Simulation summary

formula, space group, system, method, remark, Fermi contact term for ⁶⁹Ga [MHz], ⁶⁹Ga anisotropic hyperfine parameter b (A∥ = a + 2b) [MHz]
wurtzite GaN, P63mc, "interstitial F next to interstitial H, charge +1, spin 1/2, about C1 symmetry, nucleus: Ga with 4 N at 1.92 to 1.95 Å, 4.38 Å from the atom with the most spin", PBEsol on HSE06 geometries, "a lower, rearranged state exists; the isotropic part lacks core polarization", 8.87, 3.11